First-principles data

Crystal, Case, Functional, Remark, Result
gas-phase reaction NCl2 → NCl + Cl, -, PBE0-D3(BJ), not checked against measurements, bond dissociation enthalpy at 298 K 196.3 kJ/mol; reaction entropy at 298 K and 1 bar 117 J/(mol K)
gas-phase reaction GaHI2 → GaI2 + H, -, ωB97M(2)//PBE0-D3(BJ), not checked against measurements, bond dissociation enthalpy at 298 K 305.1 kJ/mol
the gas-phase reaction In(nBu)Cl2 → InCl2 + nBu, -, ωB97M(2)//PBE0-D3(BJ), not checked against measurements, bond dissociation enthalpy at 298 K 258.5 kJ/mol
gas-phase reaction HfF4(SMe2) → HfF4 + Me2S, -, ωB97M-V//PBE0-D3(BJ), not checked against measurements, bond dissociation enthalpy at 298 K 73.9 kJ/mol; Gibbs energy of reaction at 298 K and 1 bar 31 kJ/mol; Gibbs energy of reaction at 500 K and 1 bar 0.0 kJ/mol; Gibbs energy of reaction at 700 K and 1 bar -30 kJ/mol
gas-phase reaction SiMe3(NHiPr) → SiMe3 + NHiPr, -, PBE0-D3(BJ), not checked against measurements, bond dissociation enthalpy at 298 K 407.5 kJ/mol; reaction entropy at 298 K and 1 bar 185 J/(mol K)
the gas-phase reaction BCl2I → BCl2 + I, -, CCSD(T)//PBE0-D3(BJ), not checked against measurements, bond dissociation enthalpy at 298 K 330.1 kJ/mol
gas-phase reaction Ti(NMe2)3(dmp) → Ti(NMe2)3 + dmp, dmp: 3-dimethylaminopropyl, ωB97M-V//PBE0-D3(BJ), "not checked against measurements; unsure, as CCSD(T) disagrees", bond dissociation enthalpy at 298 K 267.8 kJ/mol; Gibbs energy of reaction at 298 K and 1 bar 196 kJ/mol; Gibbs energy of reaction at 500 K and 1 bar 148 kJ/mol; Gibbs energy of reaction at 700 K and 1 bar 101 kJ/mol
gas-phase reaction YCp3(NMe3) → YCp3 + NMe3, -, r2SCAN-D4//PBE0-D3(BJ), not checked against measurements, bond dissociation enthalpy at 298 K 54.8 kJ/mol
gas-phase reaction AlCl(OH)2 → Al(OH)2 + Cl, -, ωB97M-V//PBE0-D3(BJ), not checked against measurements, bond dissociation enthalpy at 298 K 504.2 kJ/mol; Gibbs energy of reaction at 298 K and 1 bar 466 kJ/mol; Gibbs energy of reaction at 500 K and 1 bar 440 kJ/mol; Gibbs energy of reaction at 700 K and 1 bar 414 kJ/mol
gas-phase reaction Ti(NiPr2)(OMe)3 → Ti(OMe)3 + NiPr2, -, ωB97M(2)//PBE0-D3(BJ), not checked against measurements, bond dissociation enthalpy at 298 K 297.8 kJ/mol
the gas-phase reaction SiMe3(OiPr) → SiMe3 + OiPr, -, ωB97M-V//PBE0-D3(BJ), not checked against measurements, bond dissociation enthalpy at 298 K 501.7 kJ/mol; Gibbs energy of reaction at 298 K and 1 bar 447 kJ/mol; Gibbs energy of reaction at 500 K and 1 bar 408 kJ/mol; Gibbs energy of reaction at 700 K and 1 bar 369 kJ/mol
the gas-phase reaction Ti(NMe2)2(OiPr)2 → Ti(NMe2)2(OiPr) + OiPr, -, PBE0-D3(BJ), not checked against measurements, bond dissociation enthalpy at 298 K 415.0 kJ/mol; reaction entropy at 298 K and 1 bar 204 J/(mol K)
gas-phase reaction P(NH2)3 → P(NH2)2 + NH2, -, CCSD(T)//PBE0-D3(BJ), not checked against measurements, bond dissociation enthalpy at 298 K 343.4 kJ/mol
gas-phase reaction FeF → Fe + F, -, r2SCAN-D4//PBE0-D3(BJ), a ground state's spin is unsure, bond dissociation enthalpy at 298 K 491.5 kJ/mol
gas-phase reaction ZrCl3(NSi2H6) → ZrCl3 + NSi2H6, NSi2H6: disilylamido, CCSD(T)//PBE0-D3(BJ), not checked against measurements, bond dissociation enthalpy at 298 K 459.4 kJ/mol
gas-phase reaction PMe2(NH2) → PMe2 + NH2, -, ωB97M(2)//PBE0-D3(BJ), not checked against measurements, bond dissociation enthalpy at 298 K 346.5 kJ/mol
gas-phase reaction Zn(thd)2 → Zn(thd) + thd, "thd: 2,2,6,6-tetramethyl-3,5-heptanedionato", ωB97M-V//PBE0-D3(BJ), not checked against measurements, bond dissociation enthalpy at 298 K 426.0 kJ/mol; Gibbs energy of reaction at 298 K and 1 bar 355 kJ/mol; Gibbs energy of reaction at 500 K and 1 bar 305 kJ/mol; Gibbs energy of reaction at 700 K and 1 bar 255 kJ/mol
gas-phase reaction VPh4 → VPh3 + Ph, -, r2SCAN-D4//PBE0-D3(BJ), not checked against measurements, bond dissociation enthalpy at 298 K 264.9 kJ/mol
gas-phase reaction SiMe3(NMe2) → SiMe2(NMe2) + Me, -, ωB97M-V//PBE0-D3(BJ), -, bond dissociation enthalpy at 298 K 386.5 kJ/mol; Gibbs energy of reaction at 298 K and 1 bar 338 kJ/mol; Gibbs energy of reaction at 500 K and 1 bar 305 kJ/mol; Gibbs energy of reaction at 700 K and 1 bar 272 kJ/mol
gas-phase reaction SnPhCl3 → SnCl3 + Ph, -, PBE0-D3(BJ), not checked against measurements, bond dissociation enthalpy at 298 K 306.0 kJ/mol; reaction entropy at 298 K and 1 bar 177 J/(mol K)
the gas-phase reaction AlEt3(C2H4) → AlEt3 + C2H4, -, PBE0-D3(BJ), this method missed its lab check; a ligand is only loosely held, bond dissociation enthalpy at 298 K 38.3 kJ/mol; reaction entropy at 298 K and 1 bar 147 J/(mol K)
the gas-phase reaction ZnMe2(CO) → ZnMe2 + CO, -, PBE0-D3(BJ), not checked against measurements; a ligand is only loosely held, bond dissociation enthalpy at 298 K 3.5 kJ/mol; reaction entropy at 298 K and 1 bar 90 J/(mol K)
the gas-phase reaction Ag(NEt2) → Ag + NEt2, -, ωB97M(2)//PBE0-D3(BJ), not checked against measurements, bond dissociation enthalpy at 298 K 132.8 kJ/mol
gas-phase reaction V(OMe)4 → V(OMe)3 + OMe, -, ωB97M(2)//PBE0-D3(BJ), not checked against measurements, bond dissociation enthalpy at 298 K 358.1 kJ/mol
gas-phase reaction Y(dmp)3 → Y(dmp)2 + dmp, dmp: 3-dimethylaminopropyl, r2SCAN-D4//PBE0-D3(BJ), not checked against measurements; the functionals disagree widely, bond dissociation enthalpy at 298 K 306.7 kJ/mol
gas-phase reaction Hf(NMe2)3(iPr-amd) → Hf(NMe2)3 + iPr-amd, "iPr-amd: N,N'-diisopropylacetamidinato", PBE0-D3(BJ), not checked against measurements, bond dissociation enthalpy at 298 K 461.6 kJ/mol; reaction entropy at 298 K and 1 bar 226 J/(mol K)
gas-phase reaction Ni(CO)3(PEt3) → Ni(CO)2(PEt3) + CO, -, CCSD(T)//PBE0-D3(BJ), the program warned about an electronic state, bond dissociation enthalpy at 298 K 138.2 kJ/mol
gas-phase reaction SiPhCl3 → SiCl3 + Ph, -, ωB97M-V//PBE0-D3(BJ), not checked against measurements, bond dissociation enthalpy at 298 K 434.5 kJ/mol; Gibbs energy of reaction at 298 K and 1 bar 381 kJ/mol; Gibbs energy of reaction at 500 K and 1 bar 343 kJ/mol; Gibbs energy of reaction at 700 K and 1 bar 305 kJ/mol
gas-phase reaction ZrEt3 → ZrEt2 + Et, -, ωB97M-V//PBE0-D3(BJ), not checked against measurements; a ground state's spin is unsure, bond dissociation enthalpy at 298 K 271.7 kJ/mol; Gibbs energy of reaction at 298 K and 1 bar 228 kJ/mol; Gibbs energy of reaction at 500 K and 1 bar 195 kJ/mol; Gibbs energy of reaction at 700 K and 1 bar 162 kJ/mol
gas-phase reaction RuF5 → RuF4 + F, -, ωB97M-V//PBE0-D3(BJ), not checked against measurements, bond dissociation enthalpy at 298 K 243.8 kJ/mol; Gibbs energy of reaction at 298 K and 1 bar 202 kJ/mol; Gibbs energy of reaction at 500 K and 1 bar 173 kJ/mol; Gibbs energy of reaction at 700 K and 1 bar 145 kJ/mol
gas-phase reaction Ni(allyl)(hfac) → Ni(hfac) + allyl, hfac: hexafluoroacetylacetonato, PBE0-D3(BJ), not checked against measurements, bond dissociation enthalpy at 298 K 232.1 kJ/mol; reaction entropy at 298 K and 1 bar 194 J/(mol K)
gas-phase reaction WO2Br2 → WOBr2 + O, -, CCSD(T)//PBE0-D3(BJ), not checked against measurements; a ground state's spin is unsure, bond dissociation enthalpy at 298 K 678.8 kJ/mol